Calculated properties

crystal, system, functional, remark, result
Sn at the Σ19 (116)[1-10] STGB in bcc Mo, one impurity atom per 0.61 nm², RPBE, the same calculation in r2SCAN missed its lab check, segregation energy at the preferred site with respect to the substitutional position in bulk Mo (negative = exothermic) -1.16 eV
Pd at the Mo(001)/TiN(001) coincidence interface, "solute substitution for Mo at a distance of 1.8 Å from the interface plane, one solute per 0.79 nm², 8:9 surface-cell coincidence, 45° rotation, strain on TiN -0.7% and -0.7%", r2SCAN, "not checked against measurements; an idealized interface, with no sites tried inside the TiN", "solute binding energy relative to a substitutional site in bulk Mo, negative if bound -2.66 eV"